{"compound": "O interstitial near the interface of noncrystalline SiO2 on noncrystalline InGaZnO4 (model 2)", "system": "1.9 Å into the amorphous SiO2 from interface 2, bonded to 1 O at charge +1, bonded to 1 In + 1 Si at charge -2", "method": "HSE06 hybrid DFT", "remark": "one site in one model; this method missed its lab check", "defect level (+1/0) above EV of a-InGaZnO4 [eV]": 1.40, "(+1/0) charge transition level below the CBM of amorphous InGaZnO4 [eV]": 1.23, "defect level (+1/0) above EV of a-SiO2 [eV]": 2.23, "(+1/0) charge transition level below the CBM of amorphous SiO2 [eV]": 5.24}